Calculated properties

## amorphous SiO2 with 4.1 OH per nm², C atom (in C3H7ClSi; bonded to 3 H and C) of the adsorbed product of the step O-H* + O-Si(nPr)Cl2* → (O)2Si(nPr)Cl* + HCl (earlier: Si(nPr)Cl3 binds at O-H and loses Cl as HCl), coverage 0.69 per nm²
r2SCAN on r2SCAN+rVV10 geometries results
remark: one small patch, and a learned potential made the glass; the surface is metastable, as it has a lower form; the product may have lower forms
ground-state QTAIM charge of C: 0.03 e
Bader charge on C in the core-hole state, including the charge of the hole: -1.10 e
Bader electrons gained by the adsorbate upon core-hole creation (overestimates the charge transfer): 0.06